First-principles data

LiAgMnO2 in C2/c by r2SCAN → calculated gap between filled and empty bands at the mesh's k-points, which can be wider than the band gap (0 if under 0.1 eV) 0.89 eV
CsVF4 in Pmmn by r2SCAN → calculated gap between filled and empty bands at the mesh's k-points, which can be wider than the band gap (0 if under 0.1 eV) 0.92 eV
Ba2IrMnO6 in I4/mmm by PBE+U → calculated gap between filled and empty bands at the mesh's k-points, which can be wider than the band gap (0 if under 0.1 eV) 0.00 eV
RbKNiSb2 in Cmcm by PBE → calculated gap between filled and empty bands at the mesh's k-points, which can be wider than the band gap (0 if under 0.1 eV) 0.12 eV
GdAu9Si2 in I4_1/amd by PBE+U → calculated gap between filled and empty bands at the mesh's k-points, which can be wider than the band gap (0 if under 0.1 eV) 0.00 eV
TlCoAsO4 in C2/c by PBE+U → calculated gap between filled and empty bands at the mesh's k-points, which can be wider than the band gap (0 if under 0.1 eV) 2.23 eV
NaCoMn2O6 in C2/m by r2SCAN → calculated gap between filled and empty bands at the mesh's k-points, which can be wider than the band gap (0 if under 0.1 eV) 1.74 eV
LuV10Mn2 in Cmcm by PBE → calculated gap between filled and empty bands at the mesh's k-points, which can be wider than the band gap (0 if under 0.1 eV) 0.00 eV
CaFe2Si4O12 in C2 by PBE+U → calculated gap between filled and empty bands at the mesh's k-points, which can be wider than the band gap (0 if under 0.1 eV) 2.89 eV
Cs4MnSn2O7 in P-1 by r2SCAN → calculated gap between filled and empty bands at the mesh's k-points, which can be wider than the band gap (0 if under 0.1 eV) 0.47 eV
MgMn2F10 in C2 by PBE+U → calculated gap between filled and empty bands at the mesh's k-points, which can be wider than the band gap (0 if under 0.1 eV) 1.06 eV
Ba2YMn3O8 in P4/mmm by r2SCAN → calculated gap between filled and empty bands at the mesh's k-points, which can be wider than the band gap (0 if under 0.1 eV) 0.00 eV
HoCo4Sn12 in Im-3 by PBE (remark: 4f levels left out) → calculated gap between filled and empty bands at the mesh's k-points, which can be wider than the band gap (0 if under 0.1 eV) 0.00 eV
TbSeVO6 in P-31c by r2SCAN (remark: 4f levels left out) → calculated gap between filled and empty bands at the mesh's k-points, which can be wider than the band gap (0 if under 0.1 eV) 1.24 eV
Sb2Fe4O9 in Cc by r2SCAN → calculated gap between filled and empty bands at the mesh's k-points, which can be wider than the band gap (0 if under 0.1 eV) 0.00 eV
Rb2LaV2O7 in P-1 by PBE+U → calculated gap between filled and empty bands at the mesh's k-points, which can be wider than the band gap (0 if under 0.1 eV) 1.03 eV
Sr3MnRhO6 in C2/c by PBE+U → calculated gap between filled and empty bands at the mesh's k-points, which can be wider than the band gap (0 if under 0.1 eV) 0.41 eV
PrCrRe3Si2 in Pnnm by PBE (remark: 4f levels left out) → calculated gap between filled and empty bands at the mesh's k-points, which can be wider than the band gap (0 if under 0.1 eV) 0.00 eV
Sr3MnIrO6 in R-3c by r2SCAN → calculated gap between filled and empty bands at the mesh's k-points, which can be wider than the band gap (0 if under 0.1 eV) 0.00 eV
CaMnO3 (calcium manganate) in Pnma by r2SCAN → calculated gap between filled and empty bands at the mesh's k-points, which can be wider than the band gap (0 if under 0.1 eV) 0.85 eV
Rh21Pd6Ni in P4mm by PBE → calculated gap between filled and empty bands at the mesh's k-points, which can be wider than the band gap (0 if under 0.1 eV) 0.00 eV
Y3CrB7 in Cmcm by PBE → calculated gap between filled and empty bands at the mesh's k-points, which can be wider than the band gap (0 if under 0.1 eV) 0.00 eV
KNiCrF6 in Imma by PBE+U → calculated gap between filled and empty bands at the mesh's k-points, which can be wider than the band gap (0 if under 0.1 eV) 3.80 eV
K2CoNiO3 in C2/c by r2SCAN → calculated gap between filled and empty bands at the mesh's k-points, which can be wider than the band gap (0 if under 0.1 eV) 1.09 eV
Nd22MnOs7 in Fm-3m by PBE (remark: 4f levels left out) → calculated gap between filled and empty bands at the mesh's k-points, which can be wider than the band gap (0 if under 0.1 eV) 0.00 eV
RbAgMnF6 in Imma by r2SCAN → calculated gap between filled and empty bands at the mesh's k-points, which can be wider than the band gap (0 if under 0.1 eV) 0.00 eV
Cd2FeNiO5 in Ima2 by PBE+U → calculated gap between filled and empty bands at the mesh's k-points, which can be wider than the band gap (0 if under 0.1 eV) 0.00 eV
Ni2PbSn2O8 in R-3m by PBE+U → calculated gap between filled and empty bands at the mesh's k-points, which can be wider than the band gap (0 if under 0.1 eV) 0.00 eV
TbNiO3 in Pnma by PBE+U (remark: 4f levels left out) → calculated gap between filled and empty bands at the mesh's k-points, which can be wider than the band gap (0 if under 0.1 eV) 0.00 eV
CaTb3Mn4O12 in Pm by PBE+U (remark: 4f levels left out) → calculated gap between filled and empty bands at the mesh's k-points, which can be wider than the band gap (0 if under 0.1 eV) 0.00 eV
Tm2Ni3Ge5 in Ibam by PBE (remark: 4f levels left out) → calculated gap between filled and empty bands at the mesh's k-points, which can be wider than the band gap (0 if under 0.1 eV) 0.00 eV
SmGd3Al4O12 in Pm by PBE+U (remark: 4f levels left out) → calculated gap between filled and empty bands at the mesh's k-points, which can be wider than the band gap (0 if under 0.1 eV) 4.99 eV